Simulation summary

## trigonal InGa2SbAs2 (P3m1)
optB88-vdW results
elastic constant C44: 24.98 GPa
Poisson's ratio (Hill average): 0.267
Vickers hardness (empirical estimate): 4.225 GPa
longitudinal speed of sound in a polycrystal: 4.089 km/s
transverse speed of sound in a polycrystal: 2.306 km/s
elastic Debye temperature: 252.5 K

## rhombohedral Ag2FBr (R-3m)
PET-MAD-S 1.6 (machine-learned potential) results
elastic constant C44: 11.15 GPa
Poisson's ratio (Hill average): 0.402
longitudinal speed of sound in a polycrystal: 3.097 km/s
transverse speed of sound in a polycrystal: 1.251 km/s
elastic Debye temperature: 158.8 K

## tetragonal Cu3Au5 intermetallic (I4/mmm)
EAM (force field) results
elastic constant C44: 68.13 GPa
Poisson's ratio (Hill average): 0.404
longitudinal speed of sound in a polycrystal: 4.034 km/s
transverse speed of sound in a polycrystal: 1.623 km/s
elastic Debye temperature: 223.7 K

## tetragonal Au2Ag3Pd3 intermetallic (P4mm)
EAM (force field) results
elastic constant C44: 54.34 GPa

## trigonal TiSn3S5Se3 (P3m1)
PET-OMAD-S+D3(BJ) (machine-learned potential) results
elastic constant C44: 15.36 GPa
Poisson's ratio (Hill average): 0.258

## InGaAl2S6 (R3)
MACE-MPA-0 (machine-learned potential) results
elastic constant C44: 16.29 GPa

## trigonal Sn6S5Se (P-3m1)
MACE-MPA-0 (machine-learned potential) results
elastic constant C44: 33.24 GPa
Poisson's ratio (Hill average): 0.336
longitudinal speed of sound in a polycrystal: 4.010 km/s
transverse speed of sound in a polycrystal: 1.993 km/s
elastic Debye temperature: 226.1 K

## ilmenite-type ZnSiO3
PET-OMat-S (machine-learned potential) results
elastic constant C44: 21.00 GPa